r²SCAN on HSE06 geometries predicts that a Be substitutional on Ga in GaN (charge 0, spin 1/2, about C3v symmetry, nucleus: Ga with 4 N at 1.95 Å, 2.98 Å from the atom with the most spin) (remark: the isotropic part lacks core polarization; in a test radical the isotropic part was over 25% off the all-electron value) has an isotropic ⁶⁹Ga hyperfine coupling a of -7.35 MHz and an axial ⁶⁹Ga hyperfine coupling b (A∥ = a + 2b) of 0.27 MHz.